Computed values

Q: What does r2SCAN+U+rVV10 give for InVSbF6 (P3)?
A: The calculated electronic band gap of a single layer is 2.15 eV.

Q: What does r2SCAN+rVV10 give for BiOI (P4/nmm)?
A: The calculated electronic band gap of a single layer is 1.91 eV, the calculated minimum direct band gap of the monolayer is 2.32 eV and the calculated monolayer bandgap with SOC is 1.52 eV.